Simulation summary

compound & space group & case & method & lowest zone-center optical phonon frequency (negative if imaginary) [1/cm] \\
\hline
intermetallic TaW$_2$Mo & Immm & at 8 GPa & HSE06 & 163.7 \\